Task: estimate the PBEsol result for TiTa2Ru3 (space group P4/mmm).
Answer: compression modulus 260 GPa

Task: estimate the PBEsol+D3 result for a sheet of Sn2SSe3 (space group Cm) (1 layer) (remark: doubtful).
Answer: average electron effective mass 0.32 m0

Q: What does PBE give for the (100) surface of HfTiO4 (space group C2) (9.7 Å film) (remark: doubtful: it includes the strain energy of another functional's geometry)?
A: The surface energy per unit area is 0.94 J/m².

Task: estimate the SevenNet-0 (machine-learned potential) result for a Sn substitutional on Ti in TiAlO3 (space group R-3) (1 out of 8).
Answer: energy of substitution 4.59 eV

Task: estimate the r2SCAN result for ordered Pt2Ge0.25Si0.75 (space group C2/m).
Answer: D(E) averaged from about 0.4 eV below to about 0.4 eV above EF 0.256 states/eV per atom

Task: estimate the PET-MAD-S 1.6 (machine-learned potential) result for Nb2W2Mo (space group C2/m) (remark: without LO-TO splitting).
Answer: highest-frequency Γ mode without LO–TO splitting 206 1/cm

Q: What does PBE give for a neutral Al-site vacancy (next to 8 Al and 4 Mo) in TiMoCoAl5 (space group P4/mmm) (supercell of 32 atoms)?
A: The D(E) averaged from about 0.4 eV below to about 0.4 eV above EF is 0.830 states/eV per atom.

Q: What does r2SCAN give for In3PAsSb (100) (space group Imm2) (t_film = 6.5 Å)?
A: The EA is 4.45 eV.